First-principles data

Crystal; Space group; Method; Result; lab value
inverse spinel CuFe2O4; Imma; revPBE; E_form -0.94 eV per atom; CuFe2O4 (phase not stated): formation enthalpy = -231.35 kcal/mol, or -1.4332 eV/atom (298 K)
CuHg(SeO3)2; P21/c; optB86b-vdW; "a-axis length 7.634 Å; cell length b 10.448 Å; lattice parameter c 7.395 Å; crystallographic angle β 94.20 degrees"; -